With MACE-MPA-0 (machine-learned potential), we obtain for NaAs (P4/mmm, #123) (remark: without LO-TO splitting) a highest-frequency Γ mode without LO–TO splitting of 184 cm⁻¹. Calculations on LiBiO2 (P4mm, #99) with HSEsol yield a calculated energy band gap of 2.17 eV. With LDA, we obtain for AuInI4 (P-3m1, #164) an E_form of -0.51 eV/atom. Calculations on 4H-ZnS (P63mc) (started as P63mc) with PBEsol yield a calculated energy band gap of 2.12 eV. Experimentally, it has a band gap of 3.85 eV (4H). Calculations on TiSi2 (Fm-3m, #225) with PBE (remark: doubtful) yield a net magnetic moment μ of 0.01 μB per atom. With PBEsol, we obtain for LuVO3 (Pm-3m, #221) a mean density of states in a window of roughly ±0.2 eV centred on EF of 0.519 states/eV per atom. Calculations on Pb5C4Ge (Imm2) with PET-MAD-S 1.6 (machine-learned potential) yield a VRH shear modulus G of 40.25 GPa, a Young's modulus E in the Hill approximation of 101.6 GPa, a Voigt-Reuss-Hill Poisson ratio ν_VRH of 0.262, a longitudinal sound velocity vl (polycrystalline) of 3.701 km s⁻¹, a transverse sound velocity vt of the polycrystalline aggregate of 2.103 km s⁻¹ and a ΘD (elastic) of 251.9 K. Calculations on Sb2O5 (P21/c) (+0.8% biaxial strain in the (100) plane) with r2SCAN yield a strain energy Es of 1.513 meV per atom and a mean in-plane stress (negative in compression) of 2.651 GPa. With PBEsol, we obtain for Mg7ZnO8 (Cmmm, #65) a calculated energy band gap of 3.82 eV. With PBE, we obtain for ScNbO4 (P-4m2) a lowest optical-branch frequency at the BZ center (negative for an imaginary mode) of -147.6 cm⁻¹. Calculations on InAlS3 (P63/mmc) with PBE yield an average electron effective mass of 0.14 m₀. Calculations on Ge3Si3Sb8 (Pm, #6) with LDA yield an E_form of 0.37 eV/atom. Calculations on NaGaP2S7 (C2, #5) with HSE06 yield a calculated energy band gap of 3.05 eV. With HSE06@PBE, we obtain for LiCdPO4 (I-4, #82) ((110)-plane biaxial strain: -1.6%) a calculated energy band gap of 4.85 eV. Calculations on Al2CTe (R3m) (+4.5% shear strain between [1-100] and [0001]) with PBEsol yield a mean nearest-neighbor separation of 2.141 Å, a minimum first-shell coordination distance d_min of Al of 1.934 Å and a maximum first-shell Al–neighbour separation r_max of 2.112 Å. With PET-OMat-S (machine-learned potential), we obtain for PdNiSi4 (R-3m, #166) (remark: doubtful: it relaxed to a cell whose proportions differ from the given one's by over 8%) an atomic volume of 14.8 A^3/atom.